DFT results

crystal & symmetry & functional & vt (polycrystal) [km/s] & Debye temperature derived from elastic moduli [K] \\
\hline
InSc5O9 & Cm & SevenNet-0 (machine-learned potential) & 3.485 & 511.8 \\
Zr3TiLi4 & I4mm & PET-OMat-S (machine-learned potential) & 2.206 & 263.7 \\
Hf4ZrTiN6 & C2/m & PET-OMat-S (machine-learned potential) & 3.462 & 508.8 \\
Cd3ZnTe2Se2 & Fmm2 & PET-MAD-S 1.6 (machine-learned potential) & 1.749 & 187.4 \\
ordered InSe0.5S0.5 & Pmn21 & PET-MAD-S 1.6+D3(BJ) (machine-learned potential) & 1.924 & 216.6 \\
Be6P2BiAs & Fmm2 & r2SCAN & 3.694 & 491.5 \\
Ba6SiGeO10 & I-42m & SevenNet-l3i5 (machine-learned potential) & 2.448 & 311.8 \\
Bi4S4I3Cl & Pm & SevenNet-0+D3(BJ) (machine-learned potential) & 1.174 & 127.7 \\
Cd2Hg2Zn4P4BrCl3 & Fmm2 & PET-OMAD-S (machine-learned potential) & 1.692 & 194.0 \\
ordered SrTe0.25S0.75 & Pm-3m & MACE-MPA-0 (machine-learned potential) & 2.709 & 285.6 \\
Mg4SiGe3N8 & P1 & PET-MAD-S 1.6 (machine-learned potential) & 4.862 & 712.6 \\
Na2K2H4Se3S & Cm & PET-OMat-S+D3(BJ) (machine-learned potential) & 1.518 & 182.5 \\